CHGNet 0.3.0+D3(BJ) (machine-learned potential) predicts that wurtzite GaN in P63mc (-1.5% biaxial strain in the (0001) plane) has an E$_{strained}$ − E$_{unstrained}$ of 5.017 meV atom⁻¹ and an average of the two in-plane principal stresses (tension taken as positive) of -4.718 GPa.
LDA predicts that B$_{2}$AsSb in P$\bar{4}$m2, #115 (under an applied pressure of 12 GPa) has a theoretical energy gap of 0.72 eV.